r2SCAN+rVV10 predicts that ordered Zr₀.₅Ti₀.₅S₂ in P2/m has a hole eff. mass (c direction) of 0.27 mₑ, a hole effective mass along b of 2.5 mₑ and an effective hole mass parallel to a of 2.5 mₑ.
DFT-r2SCAN gives silver indium sulfide (AgInS₂) in R3̄m an in-plane (ab) hole effective mass of 0.64 mₑ and a hole eff. mass (c direction) of 0.36 mₑ.
DFT-r2SCAN predicts that Tl₂ZrAs₂O₈ in P3̄ has an in-plane (ab) hole effective mass of 2.9 mₑ and a hole eff. mass (c direction) of 4.6 mₑ.
r2SCAN+rVV10 predicts that CsGeSbBr6 in P312 has an in-plane (ab) hole effective mass of 17 mₑ and a hole eff. mass (c direction) of 22 mₑ.
r2SCAN+rVV10 gives the rubidium potassium calcium bromide Rb₃K₃CaBr₈ in R3̄m an in-plane (ab) hole effective mass of 6.2 mₑ and a hole eff. mass (c direction) of 6.7 mₑ.
r2SCAN+rVV10 gives Rb₂Si₂S₅ in C2/c a hole effective mass at 6° from the normal to the bc plane of 2.9 mₑ, a hole effective mass along b of 4.2 mₑ and a m_h* (6° from c) of 17 mₑ.
DFT-r2SCAN predicts that Na₂Pb₂C₃O₉ in Amm2 has an effective hole mass parallel to a of 0.88 mₑ, a hole effective mass along b of 1.0 mₑ and a hole eff. mass (c direction) of 2.6 mₑ.
DFT-r2SCAN predicts that the barium aluminum oxide BaAl₄O₇ in C2/c has a hole eff. mass (c direction) of 0.64 mₑ.
DFT-r2SCAN predicts that ordered Cs₀.₅K₀.₃₇₅Na₀.₁₂₅F in R3̄m has an in-plane (ab) hole effective mass of 12 mₑ and a hole eff. mass (c direction) of 8.7 mₑ.
r2SCAN+U+rVV10 gives the barium cobalt chloride BaCoCl₄ in I4₁/amd an in-plane (ab) hole effective mass of 30 mₑ and a hole eff. mass (c direction) of 7.6 mₑ.
r2SCAN+rVV10 gives the cesium iodide CsI₂ in I4/mmm an in-plane (ab) hole effective mass of 5.8 mₑ and a hole eff. mass (c direction) of 0.29 mₑ.
r2SCAN+rVV10 predicts that silicon diarsenide (SiAs₂) in Pnma has a hole eff. mass (c direction) of 0.17 mₑ, a hole effective mass along b of 0.85 mₑ and an effective hole mass parallel to a of 4.3 mₑ.